Calculations on the Zr-F pair (Zr on Cu's site and F on Cu's site) in copper (Cu) in Fm-3m (108-atom host supercell) with PBEsol on rescaled r2SCAN geometries (remark: the same calculation in r2SCAN missed its lab check on indium's pairs in Cu and Ag; the interaction reaches far, so further shells and periodic images may matter) yield a binding energy of the lowest-energy configuration found (positive = attractive) of 0.946 eV.
With PBEsol on rescaled r2SCAN geometries, we obtain for the Ru-F pair (Ru on Mo's site and F off-centre on a vacant Mo site) in molybdenum (Mo) in Im-3m (3.30 Å pair in a 108-site cell, parent sites 3.15 Å apart, 2 host atoms common to both first shells, F–Mo coordination number 5) (remark: the same calculation in r2SCAN missed its lab check on indium's pairs in Cu and Ag; may include binding to the vacancy beside F) a binding energy Eb (positive values indicate an attractive interaction) of 0.261 eV.
Calculations on the C-P pair (interstitial C and P on Ru's site) in elemental ruthenium (Ru) in P6₃/mmc (96-atom host supercell) with RPBE on rescaled r2SCAN geometries (remark: not checked against measurements; the interaction reaches far, so further shells and periodic images may matter) yield a binding energy of the lowest-energy configuration found (positive = attractive) of 0.321 eV.